Simulation summary

## MFM capacitor at V = 0 (film: Pca21 Hf0.5Zr0.5O2 (001), both electrodes: TiN (111) with Ti termination), 8 cation planes thick, ordered alloy, rock-salt TiN strained to fit the film, abrupt single-domain model, polarization counted from cubic fluorite, with Al in place of the metal of the electrode's first plane at its top interface, polarized away from the top interface, planes counted from the interface that the polarization points away from
r²SCAN+rVV10 results
remark: not checked against measurements; the film became distorted at an interface
layer-projected DOS at the Fermi energy, cation layer 1: 0.20 per eV per cation
layer-projected DOS at the Fermi energy, cation layer 2: 0.012 per eV per cation
layer-projected DOS at the Fermi energy, cation layer 3: 0.0014 per eV per cation
layer-projected DOS at the Fermi energy, cation layer 4: 0.00037 per eV per cation
layer-projected DOS at the Fermi energy, cation layer 5: 0.0014 per eV per cation
layer-projected DOS at the Fermi energy, cation layer 6: 0.016 per eV per cation